Simulation summary

Q: What does rev-vdW-DF2 give for the amidinate species RuO(Me-amd) adsorbed on a (0001)-oriented ruthenium surface (Me-amd: N,N'-dimethylacetamidinate)?
A: The shortest bond from adsorbate Ru to surface Ru is 2.30 Å, the nearest-neighbour N_ads–Ru_surf distance is 2.07 Å, the nearest-neighbour C_ads–Ru_surf distance is 2.19 Å, the nearest-neighbour O_ads–Ru_surf distance is 1.97 Å, the intra-adsorbate Ru–N bond length is 2.11 Å and the longest C–N bond in the adsorbed species is 1.47 Å.